First-principles data

| formula | space group | functional | result | expt. |
|---|---|---|---|---|
| Rb5I3BrCl | No. 107 | r²SCAN+rVV10 | computed band gap Eg 4.2 eV | - |
| TaO2Cl2 | P2/c | r²SCAN+rVV10 | formation energy per atom -2.2 eV/atom | - |
| LaOsAs2 | No. 51 | r2SCAN | volumetric mass density 9.13 g cm⁻³; energy relative to the most stable decomposition products 229 meV/atom; cohesive energy of the solid 5.24 eV/atom; density of states at the Fermi level 0.51 per eV per atom | - |
| silicon | No. 178 | r2SCAN | B0 86 GPa; modulus of rigidity (G) 50 GPa; elastic modulus (E) 127 GPa | Si (Fd-3m): shear modulus 68.1 GPa (treated as isotropic solid); Si (diamond, Fd-3m): bulk modulus 97.88 GPa; Si (phase not stated): Young's modulus 164 GPa (polycrystal, indentation modulus, as-grown fluidized-bed granules, nanoindentation) |
| double perovskite Sr2CoFeO6 | Fm-3m | r²SCAN+U | volume per atom 11 Å3/atom | - |
| LiCu3HfS4 | No. 160 | r²SCAN+rVV10 | formation energy per atom -0.9 eV/atom | - |
| CaCuBi | No. 194 | PBE | formation energy per atom -0.5 eV/atom | - |
| MgGa4 | No. 71 | PBE | net magnetic moment μ 0.0 μ_B/atom | - |